DFT results

| Crystal | Symmetry | System | Method | Frequency ω at which the normalized cumulative κ<sub>L</sub> of 100 nm grains reaches 50% [cm-1] | Frequency ω at which the normalized cumulative κ<sub>L</sub> of 100 nm grains reaches 90% [cm-1] |
|---|---|---|---|---|---|
| CsSn | P-43n | temp. 300 K | DFT (r2SCAN) | 12 | 28 |
| InAlS<sub>3</sub> | Cmc2<sub>1</sub> | temp. 300 K | r2SCAN+rVV10 | 57 | 178 |
| Ba<sub>3</sub>Sb<sub>2</sub>O | Pbam | temp. 300 K | r2SCAN+rVV10 | 39 | 90 |
| Pd<sub>7</sub>Se<sub>4</sub> | P2<sub>1</sub>2<sub>1</sub>2 | temp. 300 K | DFT (r2SCAN) | 41 | 126 |
| PtS<sub>2</sub> | R-3m | temp. 600 K | r2SCAN+rVV10 | 95 | 149 |
| MgIn2TiO6 | R3 | at 600 K | DFT (r2SCAN) | 75 | 157 |
| BaSrTeSe | R3m | temp. 600 K | r2SCAN+rVV10 | 55 | 97 |
| LaInO<sub>3</sub> | P2<sub>1</sub>/m | temp. 600 K | DFT (r2SCAN) | 66 | 221 |
| Rb<sub>3</sub>Rh<sub>2</sub>Br<sub>9</sub> | P6<sub>3</sub>/mmc | temp. 300 K | r2SCAN+rVV10 | 23 | 64 |
| spinel ZnFe<sub>2</sub>O<sub>4</sub> | - | temp. 300 K | r2SCAN+U | 95 | 241 |
| NaNbSe<sub>2</sub> | P6<sub>3</sub>/mmc | temp. 300 K | DFT (r2SCAN) | 102 | 176 |
| ordered Mg<sub>0.25</sub>Cd<sub>0.75</sub>Se | P-43m | temp. 300 K | r2SCAN+rVV10 | 36 | 83 |
| Mg<sub>6</sub>HfO<sub>8</sub> | Fm-3m | temp. 300 K | DFT (r2SCAN) | 107 | 288 |
| NiCoP<sub>4</sub>O<sub>12</sub> | C2/c | temp. 300 K | r2SCAN+U | 70 | 236 |
| BaNi<sub>3</sub>FeO<sub>8</sub> | C2/m | temp. 300 K | r2SCAN+U | 152 | 284 |
| MgSnSb<sub>2</sub> | I-42d | temp. 300 K | r2SCAN+rVV10 | 37 | 79 |
| tetragonal NbO(PO<sub>4</sub>) | - | temp. 300 K | DFT (r2SCAN) | 120 | 415 |
| Ba<sub>2</sub>MgBiSb | Cmc2<sub>1</sub> | temp. 300 K | r2SCAN+rVV10 | 36 | 80 |
| MgFeGe<sub>2</sub>O<sub>6</sub> | C2/c | temp. 300 K | r2SCAN+U | 93 | 240 |
| HfGeS<sub>4</sub> | Cmc2<sub>1</sub> | temp. 600 K | r2SCAN+rVV10 | 66 | 150 |
| Nd<sub>3</sub>Si<sub>2</sub>O<sub>8</sub>Cl | C2/c | temp. 300 K | DFT (r2SCAN) | 65 | 421 |
| InAsO4 | Pnma | at 300 K | DFT (r2SCAN) | 67 | 181 |
| K<sub>2</sub>PdBrCl<sub>3</sub> | Amm2 | temp. 300 K | r2SCAN+rVV10 | 37 | 104 |
| Sc<sub>2</sub>Te<sub>3</sub> | Fddd | temp. 300 K | r2SCAN+rVV10 | 44 | 122 |